Simulation summary

GGA-PBE gives Ru3Ni3P4 [Pmm2] a D(E) averaged from about 0.2 eV below to about 0.2 eV above EF of 0.523 states/eV per atom and a maximum site-projected spin moment of 0.259 μ_B.

GGA-PBEsol predicts that ZrNiSi2 [P4/mmm] has a D(E) averaged from about 0.2 eV below to about 0.2 eV above EF of 0.469 states/eV per atom and an average electron speed at the Fermi level of 4.787 10⁵ m/s.

PBE+D3(BJ) gives alpha-tin [Fd-3m] a D(E) averaged from about 0.2 eV below to about 0.2 eV above EF of 0.066 states/eV per atom, a G_VRH of 20.70 GPa, a VRH Young's modulus of 52.88 GPa, a C11 of 58.90 GPa, a C12 of 29.92 GPa and a C44 of 26.29 GPa. Experiment gives Sn (Fd-3m) a C11 of 69.1 GPa (α (diamond cubic)), a C12 of 29 GPa (diamond) and a C44 of 36.2 GPa (gray tin, 300 K). Experiment gives Sn (I41/amd) a Young's modulus of 55 GPa (298 K). Experiment gives Sn (tetragonal, I41/amd) a shear modulus of 18 GPa (298 K).

PW91 predicts that CeRhIn5 [P4/mmm] has a D(E) averaged from about 0.2 eV below to about 0.2 eV above EF of 1.174 states/eV per atom, a degree of spin polarisation around EF of 48.60 % and a maximum site-projected spin moment of 0.555 μ_B. When it is measured, the ordered moment is 0.8 μB (tetragonal, for Ce).